{"compound": "the aqueous cleavage of the Si-Si bond of Si(OH)3-SiH3 (a cluster model of silicon) by water (helped by HF)", "system": "3 further explicit waters, etchant at 1 mol/L, an alternative to the lowest path found, associative path", "method": "r2SCAN-D4/SMD//B3LYP-D4", "remark": "this method missed its lab check; a structure keeps a stray imaginary mode", "effective activation Gibbs energy at 25 °C (maximum rise above the lowest preceding minimum, reactants included) [kJ/mol]": 101.8}
{"compound": "cleavage of the Si–O bond in Si(OSiH3)2(CH3)-OSiH3, a molecular model of low-k organosilicate glass, by the NH2O⁻ ion in water", "system": "3 additional explicit water molecules, 1 M etchant, associative mechanism", "method": "LC-ωPBE-D3(BJ)/SMD//B3LYP-D4", "remark": "this method missed its lab check", "effective activation Gibbs energy at 25 °C (maximum rise above the lowest preceding minimum, reactants included) [kJ/mol]": 51.8, "log10 of the Eyring rate constant per bond (s⁻¹) at 25 °C and 1 M etchant": 3.7}
{"compound": "the aqueous cleavage of the Ge-Si bond of Ge(SiH3)F2-SiH3 (a cluster model of SiGe) by HF2⁻", "system": "3 further explicit waters, etchant at 1 mol/L, an alternative to the lowest path found, associative path", "method": "r2SCAN-D4/SMD//B3LYP-D4", "remark": "this method missed its lab check; ωB97M-V's barriers for Ge and SiGe are far above those from measured etch rates", "effective activation Gibbs energy at 25 °C (maximum rise above the lowest preceding minimum, reactants included) [kJ/mol]": 127.7}
{"compound": "the aqueous cleavage of the Si-O bond of Si(CH3)3-OSi(OH)3 (a cluster model of a silylated oxide or low-k film) by H2O2 (keeping its O-O bond)", "system": "3 further explicit waters, etchant at 1 mol/L, associative path", "method": "ωB97M-V/C-PCM//B3LYP-D4", "remark": "this method missed its lab check", "effective activation Gibbs energy at 25 °C (maximum rise above the lowest preceding minimum, reactants included) [kJ/mol]": 153.7, "log10 of the Eyring rate constant per bond (s⁻¹) at 25 °C and 1 M etchant": -14.1}
{"compound": "the aqueous cleavage of the Si-Ge bond of SiH2(GeH3)-GeH3 (a cluster model of SiGe) by H3PO4", "system": "3 further explicit waters, etchant at 1 mol/L, an alternative to the lowest path found, direct path with no adduct", "method": "LC-ωPBE-D3(BJ)/SMD//B3LYP-D4", "remark": "this method missed its lab check; ωB97M-V's barriers for Ge and SiGe are far above those from measured etch rates", "effective activation Gibbs energy at 25 °C (maximum rise above the lowest preceding minimum, reactants included) [kJ/mol]": 127.6}
{"compound": "aqueous cleavage of the Si-Si bond of SiH(OSiH3)(SiH3)-SiH3 (a cluster model of silicon's native oxide) by F⁻", "system": "plus 3 explicit H2O, etchant conc. 1 M, proceeding associatively on a path other than the lowest found", "method": "ωB97M-V/C-PCM//B3LYP-D4", "remark": "this method missed its lab check; rough, as a constrained structure stands in for a saddle", "effective activation Gibbs energy at 25 °C (maximum rise above the lowest preceding minimum, reactants included) [kJ/mol]": 60.9}
{"compound": "aqueous cleavage of the Si-Si bond of Si(NH2)3-SiH3 (a cluster model of silicon-rich nitride) by HF", "system": "plus 3 explicit H2O, etchant conc. 1 M, proceeding associatively on a path other than the lowest found", "method": "ωB97M-V/SMD//B3LYP-D4", "remark": "this method missed its lab check", "effective activation Gibbs energy at 25 °C (maximum rise above the lowest preceding minimum, reactants included) [kJ/mol]": 75.0}
{"compound": "the aqueous oxidation of the Si-P bond of SiH2(OH)-PH2 (a cluster model of phosphorus-doped silicon) by peracetic acid", "system": "3 further explicit waters, etchant at 1 mol/L, an alternative to the lowest path found, multistep oxidation", "method": "PBE0-D3(BJ)/SMD//B3LYP-D4", "remark": "this method missed its lab check", "effective activation Gibbs energy at 25 °C (maximum rise above the lowest preceding minimum, reactants included) [kJ/mol]": 74.6}
{"compound": "aqueous cleavage of the Si-C bond of Si(OH)3-CH=CH2 (a cluster model of a low-k film, as made or after a plasma) by acid hydrolysis with H3O⁺", "system": "3 extra explicit H2O, [etchant] = 1 M, direct route, no adduct", "method": "DLPNO-CCSD(T)/CBS//B3LYP-D4 plus ωB97M-V/SMD solvation", "remark": "this method missed its lab check; probably too high, as the hydronium must stay beside the bond", "effective activation Gibbs energy at 25 °C (maximum rise above the lowest preceding minimum, reactants included) [kJ/mol]": 148.7, "log10 of the Eyring rate constant per bond (s⁻¹) at 25 °C and 1 M etchant": -13.3}
{"compound": "cleavage by aqueous HF of the Ti–N bond in a Ti(OH)3-NHTi(OH)3 cluster modeling the oxidized surface of titanium nitride", "system": "3 extra explicit H2O, [etchant] = 1 M, incoming ligand coordinates to the metal first", "method": "r2SCAN-D4/SMD//B3LYP-D4", "remark": "this method missed its lab check; the metal has fewer neighbors than in many solids, so may react far more easily than its film; the metal may hold too few waters; ωB97M-V's barriers on metals are below measured ones; forms with a further bridge, which can be much lower, were left out", "effective activation Gibbs energy at 25 °C (maximum rise above the lowest preceding minimum, reactants included) [kJ/mol]": 15.6, "log10 of the Eyring rate constant per bond (s⁻¹) at 25 °C and 1 M etchant": 10.1}
{"compound": "hydrolytic Si–N scission mediated by aqueous HF in a Si(NH2)2F-NHSiH3 cluster representing silicon nitride", "system": "plus 3 explicit H2O, etchant conc. 1 M, proceeding associatively on a path other than the lowest found", "method": "LC-ωPBE-D3(BJ)/SMD//B3LYP-D4", "remark": "this method missed its lab check; ωB97M-V's Si-N barriers are far below those from measured etch rates", "effective activation Gibbs energy at 25 °C (maximum rise above the lowest preceding minimum, reactants included) [kJ/mol]": 33.8}
{"compound": "aqueous oxidation of the Si-H bond of Si(OSiH3)(SiH3)(OH)-H (a cluster model of silicon with oxygen) by peracetic acid", "system": "with 3 extra water molecules treated explicitly, 1 mol L⁻¹ etchant, oxidation via a multistep mechanism", "method": "r2SCAN-D4/SMD//B3LYP-D4", "remark": "this method missed its lab check", "effective activation Gibbs energy at 25 °C (maximum rise above the lowest preceding minimum, reactants included) [kJ/mol]": 49.2, "log10 of the Eyring rate constant per bond (s⁻¹) at 25 °C and 1 M etchant": 4.2}
{"compound": "cleavage of the Ge–O bond by aqueous F⁻ in the GeH2(SiH3)-OH cluster model of SiGe", "system": "3 additional explicit water molecules, 1 M etchant, associative mechanism", "method": "PBE0-D3(BJ)/SMD//B3LYP-D4", "remark": "this method missed its lab check; rough, as its top isn't a saddle", "effective activation Gibbs energy at 25 °C (maximum rise above the lowest preceding minimum, reactants included) [kJ/mol]": 82.3, "log10 of the Eyring rate constant per bond (s⁻¹) at 25 °C and 1 M etchant": -1.6}
{"compound": "the aqueous cleavage of the Si-O bond of Si(CH3)2(OH)-OH (a cluster model of a low-k organosilicate) by F⁻", "system": "3 further explicit waters, etchant at 1 mol/L, associative path", "method": "LC-ωPBE-D3(BJ)/SMD//B3LYP-D4", "remark": "this method missed its lab check", "effective activation Gibbs energy at 25 °C (maximum rise above the lowest preceding minimum, reactants included) [kJ/mol]": 105.9, "log10 of the Eyring rate constant per bond (s⁻¹) at 25 °C and 1 M etchant": -5.8}
{"compound": "aqueous-phase Si–N bond scission by HF + H3O⁺ in the SiCN model cluster Si(CH3)(OH)2-NHSiH3", "system": "3 additional explicit water molecules, 1 M preassociated etchant, associative pathway", "method": "PBE0-D3(BJ)/SMD//B3LYP-D4", "remark": "this method missed its lab check; ωB97M-V's Si-N barriers are far below those from measured etch rates", "effective activation Gibbs energy at 25 °C (maximum rise above the lowest preceding minimum, reactants included) [kJ/mol]": 25.5, "lg(k/s⁻¹) per bond from Eyring theory at 25 °C and c(preassociated etchant) = 1 mol/L": 8.3}
{"compound": "HF2⁻-induced splitting of GeH(GeH3)2-SiH3 (SiGe model cluster) at its Ge–Si bond under aqueous conditions", "system": "3 extra explicit H2O, [etchant] = 1 M, direct route, no adduct", "method": "ωB97M-V/C-PCM//B3LYP-D4", "remark": "this method missed its lab check; ωB97M-V's barriers for Ge and SiGe are far above those from measured etch rates", "effective activation Gibbs energy at 25 °C (maximum rise above the lowest preceding minimum, reactants included) [kJ/mol]": 182.0, "log10 of the Eyring rate constant per bond (s⁻¹) at 25 °C and 1 M etchant": -19.1}